First-principles data

Task: estimate the DFT-PBEsol result for Ti3Cu (Pm-3n).
Answer: lowest optical phonon at the zone centre (negative if imaginary) 131.7 cm⁻¹, electron-phonon coupling constant λ 0.620 and electrons' mean free path at 300 K 2.356 nm

Task: estimate the MACE-MPA-0 (machine-learned potential) result for TiMnRhSn (F-43m) (on the lattice of TiMnRhGe).
Answer: lowest optical phonon at the zone centre (negative if imaginary) 238.5 cm⁻¹

Task: estimate the DFT-PBEsol result for γ-tungstia (+3% uniaxial strain along [010]) (remark: doubtful: the cells may differ in a second way, such as a distortion that only some of them made, so their differences needn't come from the stated change).
Answer: lowest optical phonon at the zone centre (negative if imaginary) -31.66 cm⁻¹

Task: estimate the HSE06+D3(BJ) result for ZrSn2S3Se3 (P3m1) (-1% biaxial strain in the (0001) plane).
Answer: lowest optical phonon at the zone centre (negative if imaginary) 24.37 cm⁻¹